Simulation summary

r2SCAN+rVV10 predicts that Sc2PBrCl [P3m1] has a computed VBM–CBM gap of 0.00 eV.
HSE06 hybrid DFT predicts that Sr2AuAs [Amm2] has a computed VBM–CBM gap of 0.12 eV.
r2SCAN meta-GGA predicts that ScHfZn4 [F-43m] has a computed VBM–CBM gap of 0.00 eV.
r2SCAN meta-GGA gives Sr4Au2N [I4/mmm] a computed VBM–CBM gap of 0.00 eV.